First-principles data

According to r2SCAN, WBe3N4 [I-42m] has a magnetic moment of 0.0 μ_B/atom.
At the r2SCAN level, CaGeF6 [R-3] shows a magnetic moment of 0.0 μ_B/atom.
According to HSE06, Zn20Mg3PbO24 [R3] has a magnetic moment of 0.0 μ_B/atom.
According to PBEsol, Ta7Rh23Pt10 [P-6m2] has a magnetic moment of 0.0 μ_B/atom.